{"compound": "180° DW on (010) in o-ZrO2 (Pca21)", "system": "Pbca-like wall (tetragonal pattern reversed, polar layers in register), +2% biaxial strain across the polar axis", "method": "HSE06 on r²SCAN+rVV10 geometries", "remark": "not checked against measurements", "domain wall formation energy per unit area [mJ/m²]": 58.4, "DW motion barrier for a uniform one-step displacement of the whole wall, O confined to its cation tetrahedron [mJ/m²]": 519.2}
{"compound": "180° DW on (100) in o-Hf0.5Zr0.5O2 (Pca21)", "system": "with the tetragonal pattern reversed and the polar layers in register, cations ordered in planes that alternate along c, at +2% biaxial strain across the polar axis", "method": "r²SCAN+rVV10", "remark": "not checked against measurements", "domain wall formation energy per unit area [mJ/m²]": 334, "DW motion barrier, whole wall one step, O crossing the cation plane [mJ/m²]": 24.3, "field that removes the barrier for the whole wall to move at 0 K (with oxygen crossing the cation plane) [MV/cm]": 2.3, "wall polarization change ΔP, with oxygen crossing the cation layer [μC cm⁻²]": 140.5, "excess length normal to the domain wall [pm]": -11}
{"compound": "the 180° domain wall on (010) in polar orthorhombic (Pca21) HfO2", "system": "with the tetragonal pattern reversed and the polar layers in register, which is locally Pbca, strained across the polar axis by 0% along a and +1.5% along b", "method": "r²SCAN+rVV10", "remark": "not checked against measurements", "domain wall formation energy per unit area [mJ/m²]": -23.4, "DW motion barrier, whole wall one step, O crossing the cation plane [mJ/m²]": 250.4, "wall polarization change ΔP, with oxygen crossing the cation layer [μC cm⁻²]": 136.8, "excess length normal to the domain wall [pm]": -3}